Computed values

Within DFT (r2SCAN), NbPt$_{2}$ (Immm) (sheared by +3% between the [100] and [001] axes) is found to have a density of states within about 0.2 eV of the Fermi level of 0.524 states/eV per atom, a mean Fermi velocity of 6.414 10⁵ m/s, an energy relative to the unstrained cell of 3.451 meV/atom and a shear stress of 2.350 GPa.
V4NiGaC2 (P-6m2) was studied in hybrid DFT (HSE06), where its density of states within about 0.2 eV of the Fermi level equals 0.391 states/eV per atom, its shear modulus (Hill average) equals 111.8 GPa, its Young's modulus (Hill average) equals 286.8 GPa, its elastic constant C11 equals 378.7 GPa, its elastic constant C12 equals 151.2 GPa and its elastic constant C13 equals 132.7 GPa.
W$_{5}$TaAl$_{2}$ (P$\bar{4}$m2) was studied in DFT (r2SCAN), where its density of states within about 0.2 eV of the Fermi level equals 0.299 states/eV per atom.
NbRuCo$_{2}$ (P4/mmm) (sheared by +1.5% between the [001] and [110] axes) was studied in r2SCAN+rVV10, where its density of states within about 0.2 eV of the Fermi level equals 0.930 states/eV per atom, its mean Fermi velocity equals 3.480 10⁵ m/s, its energy relative to the unstrained cell equals 1.556 meV/atom and its shear stress equals 2.635 GPa.
Sr$_{2}$ZnIn$_{3}$ (Cm) was studied in OFR2, where its density of states within about 0.2 eV of the Fermi level equals 0.349 states/eV per atom.
SrCuZn (P4/nmm) was studied in r2SCAN+rVV10, where its density of states within about 0.2 eV of the Fermi level equals 0.570 states/eV per atom.
Zr$_{2}$Pd$_{3}$Si (R$\bar{3}$m) was studied in DFT (LDA), where its density of states within about 0.2 eV of the Fermi level equals 1.414 states/eV per atom.
Within HISS+SOC, LuScSe$_{2}$ (P4/mmm) is found to have a density of states within about 0.2 eV of the Fermi level of 0.448 states/eV per atom and a mean Fermi velocity of 8.122 10⁵ m/s.
Ti$_{3}$N (Cmmm) was studied in DFT (r2SCAN), where its density of states within about 0.2 eV of the Fermi level equals 0.566 states/eV per atom, its mean Fermi velocity equals 3.059 10⁵ m/s, its Drude plasma energy (mean over directions) equals 3.573 eV and its resistivity times mean free path, ρλ (mean over directions) equals 14.48 10⁻¹⁶ Ω m².
YPd2Ge2 (I4/mmm) (+1% uniaxial strain along [100], other dimensions held) was studied in DFT (PBEsol), where its density of states within about 0.2 eV of the Fermi level equals 0.521 states/eV per atom, its energy relative to the unstrained cell equals 0.926 meV/atom and its uniaxial stress, positive in tension equals 1.676 GPa.
Within r2SCAN+rVV10, Ru$_{2}$AlSi$_{2}$ (P$\bar{3}$m1) is found to have a density of states within about 0.2 eV of the Fermi level of 0.559 states/eV per atom.
Within GW (G0W0 from PBE), MoSi (Pm$\bar{3}$m) is found to have a density of states within about 0.2 eV of the Fermi level of 1.168 states/eV per atom and a mean Fermi velocity of 4.318 10⁵ m/s.
Within r2SCAN+SOC, SrCuIn (C2/m) (on the lattice of SrAgIn) is found to have a density of states within about 0.2 eV of the Fermi level of 0.514 states/eV per atom.
Within HSEsol, fcc Ca (Fm-3m) (+1.5% uniaxial strain along [111]) is found to have a density of states within about 0.2 eV of the Fermi level of 0.961 states/eV per atom and a mean Fermi velocity of 5.599 10⁵ m/s.
YPdSn (P$\bar{6}$2m) (in the unit cell of LaPdSn) was studied in hybrid DFT (HSE06), where its density of states within about 0.2 eV of the Fermi level equals 0.324 states/eV per atom.
Within DFT (PBEsol), NbCu (P6$_{3}$/mmc) is found to have a density of states within about 0.2 eV of the Fermi level of 0.609 states/eV per atom, a mean Fermi velocity of 2.863 10⁵ m/s, a Drude plasma energy (mean over directions) of 2.886 eV, a Drude plasma energy (in the basal plane) of 2.977 eV, a Drude plasma energy (along c) of 2.696 eV and a resistivity times mean free path, ρλ (mean over directions) of 23.10 10⁻¹⁶ Ω m².
Within DFT (r2SCAN), BaMgGa$_{2}$Al (I$\bar{4}$m2) is found to have a density of states within about 0.2 eV of the Fermi level of 0.332 states/eV per atom.
HfVInN (P$\bar{3}$m1) was studied in DFT (r2SCAN), where its density of states within about 0.2 eV of the Fermi level equals 0.418 states/eV per atom.
MnAl (Pm$\bar{3}$m) ((110) plane strained biaxially by +0.8%) was studied in optPBE-vdW, where its density of states within about 0.2 eV of the Fermi level equals 1.090 states/eV per atom, its mean Fermi velocity equals 2.499 10⁵ m/s, its spin polarisation near the Fermi level equals -82.00 %, its largest spin moment on one atom equals 1.855 μB, its energy relative to the unstrained cell equals 1.146 meV/atom and its mean in-plane stress, positive in tension equals 1.704 GPa. In the lab, unstrained MnAl (τ, P4/mmm) shows an ordered moment of 1.94 μB (for Mn).
Within r2SCAN+SOC, VNbN$_{2}$ (Pmm2) (in the unit cell of TaNbN$_{2}$) is found to have a density of states within about 0.2 eV of the Fermi level of 0.107 states/eV per atom.
Within WC, Mg2CoSn (P63/mmc) is found to have a density of states within about 0.2 eV of the Fermi level of 0.567 states/eV per atom.
Within WC, TiTa$_{2}$Nb$_{3}$ (P4/mmm) (uniaxially strained by -3% along [110]) is found to have a density of states within about 0.2 eV of the Fermi level of 1.669 states/eV per atom.
MoPt$_{2}$Cu (P4/mmm) was studied in LDA+SOC, where its density of states within about 0.2 eV of the Fermi level equals 0.525 states/eV per atom.
Y$_{2}$NiAg (Amm2) (sheared by +4.5% between the [001] and [100] axes) was studied in hybrid DFT (HSE06), where its density of states within about 0.2 eV of the Fermi level equals 0.526 states/eV per atom, its mean Fermi velocity equals 4.836 10⁵ m/s, its energy relative to the unstrained cell equals 3.754 meV/atom and its shear stress equals 1.152 GPa.